First-principles data

## hexagonal La₂O₃, zirconium–germanium complex (Zr(La)–Ge(La))
HSE06 results
remark: the host may rearrange around Ge_La–Zr_La(+3); shallow levels aren't counted
highest stable charge: 3 e

## copper niobium sulfide (CuNbS₃) (Pnma, orthorhombic), copper-site vacancy (V(Cu))
r²SCAN with HSE06 band edges results
remark: further charges may be stable
transition level above valence band (+1/-1): 0.09 eV
transition level below conduction band (+1/-1): 0.92 eV

## ordered Cd₀.₅Zn₀.₅O (Pna2₁, orthorhombic), lithium dopant on a zinc site (Li(Zn)), optimal growth conditions for forming the defect
r²SCAN with HSE06 band edges results
remark: further charges may be stable
formation energy with Fermi level at valence band top (charge +1): 1.73 eV
formation energy with Fermi level at valence band top (charge -1): 2.13 eV

## WP2 (Cmc21), (100) surface, ending in half a plane of WP2 over WP2
r²SCAN results
work function: 4.17 eV